Simulation summary

formula & case & theory & remark & result \\
\hline
interstitial H atom near the interface of a Si$_3$N$_4$ layer on Si(001) & 2.1 Å into Si, measured from interface 1, 1 Si bonds (q = +1), 1 Si bonds (q = -1) & HSE06 & one site in one model; its depth differs with its charge; this method missed its lab check & transition level above valence band of Si (+1/0) 0.65 eV; transition level below conduction band of Si (+1/0) 0.48 eV; transition level above valence band of amorphous Si3N4 (+1/0) 2.17 eV; transition level below conduction band of amorphous Si3N4 (+1/0) 2.27 eV \\
interstitial H near the strained-Si$_{0.75}$Ge$_{0.25}$/Si(001) interface (pseudomorphic) & 6.8 Å into Si, measured from interface 1, 2 Si bonds (q = +1), 1 Si bonds (q = -1) & HSE06 & one site in one model; a metastable level; this method missed its lab check & transition level above valence band of Si (0/-1) 0.64 eV; transition level below conduction band of Si (0/-1) 0.49 eV \\
O vacancy near the interface of Hf$_{0.5}$Zr$_{0.5}$O$_2$/SiO$_2$ on the Si(001) substrate & 0.1 Å into the amorphous Hf0.5Zr0.5O2 from interface 3, the second interface of SiO2 with Hf0.5Zr0.5O2, at a site bonded to 1 Si + 1 Zr & r²SCAN & one site in one model; a metastable level in HSE06; a lower structure may be missing; the same calculation in HSE06 missed its lab check & transition level above valence band of Si (+2/+1) 0.29 eV \\
oxygen vacancy near the interface of silicon (001) with HfO$_2$ & HfO$_2$ on the top face of Si(001), site bonded to 3 Hf in the amorphous HfO$_2$, 5.3 Å from interface 1 & HSE06 & one site in one model; one charge is only metastable; the defect moves or rebonds away from this site; not converged with the cell's size; a lower structure may be missing; this method missed its lab check & transition level above valence band of Si (+2/+1) 2.45 eV; transition level below conduction band of Si (+2/+1) -1.32 eV; transition level above valence band of amorphous HfO2 (+2/+1) 4.80 eV; transition level below conduction band of amorphous HfO2 (+2/+1) 0.75 eV \\
O vacancy near the interface of HfO$_2$/SiO$_2$ on the Si(001) substrate & 2.6 Å into the amorphous SiO2 from interface 3, the second interface of SiO2 with HfO2, at a site bonded to 1 Hf + 1 Si & HSE06 & one site in one model; a metastable level; this method missed its lab check & transition level above valence band of Si (+2/+1) 0.34 eV; transition level below conduction band of Si (+2/+1) 0.79 eV; transition level above valence band of amorphous HfO2 (+2/+1) 3.56 eV; transition level below conduction band of amorphous HfO2 (+2/+1) 2.00 eV; transition level above valence band of amorphous SiO2 (+2/+1) 4.16 eV; transition level below conduction band of amorphous SiO2 (+2/+1) 3.31 eV \\
interstitial H atom near the interface of a SiO$_2$ layer on Si(110) & 0.2 Å into Si, measured from interface 1, 1 Si bonds (q = +1), 1 Si bonds (q = -1) & TASK & one site in one model; a metastable level in HSE06; its depth differs with its charge; the same calculation in HSE06 missed its lab check & transition level above valence band of Si (0/-1) 0.22 eV \\
a Si dangling bond (backed by three Si) with added Cl near the interface of Al2O3 on Si(001) & 0.9 Å into the Si from interface 1, the upper (001) face of Si against Al2O3 & HISS & one site in one model; one charge is only metastable; a lower structure may be missing; the passivant also bonds to other atoms; the passivant doesn't stay bonded at the defect; the defect moves or rebonds away from this site; the same calculation in HSE06 missed its lab check & transition level above valence band of Si (0/-2) 1.72 eV \\
regular Si–Si bond near the Si(001)/Si$_4$O$_5$N$_2$ interface & 1.0 Å on the silicon side of interface no. 1 & TASK & one site in one model; one charge is only metastable; the same calculation in HSE06 missed its lab check & transition level above valence band of Si (+2/0) -1.04 eV \\
interstitial H near the interface of pseudomorphic Si0.5Ge0.5 on Si(001) & 6.8 Å into the Si from interface 1, bonded to 2 Si at charge +1, bonded to 1 Si at charge -1 & HSE06 & one site in one model; a metastable level; this method missed its lab check & transition level above valence band of Si (0/-1) 0.63 eV; transition level below conduction band of Si (0/-1) 0.50 eV \\
near-interface N-Si2 dangling bond in the Si$_2$N$_2$O/Si(001) system & a-Si$_2$N$_2$O side of interface 1, d = 0.4 Å & HISS & one site in one model; the defect moves or rebonds away from this site; the same calculation in HSE06 missed its lab check & transition level above valence band of Si (+1/0) 0.73 eV \\
Si_3≡Si• defect near the interface of the ZrO$_2$/SiO$_2$/Si(001) stack & 0.7 Å from the bottom SiO$_2$/Si(001) interface (interface 4), on the Si side & HSE06 & one site in one model; one charge is only metastable; this method failed its lab check & transition level above valence band of Si (+1/0) -0.06 eV; transition level below conduction band of Si (+1/0) 1.19 eV; transition level above valence band of amorphous ZrO2 (+1/0) 3.23 eV; transition level below conduction band of amorphous ZrO2 (+1/0) 1.83 eV; transition level above valence band of amorphous SiO2 (+1/0) 3.70 eV; transition level below conduction band of amorphous SiO2 (+1/0) 3.77 eV \\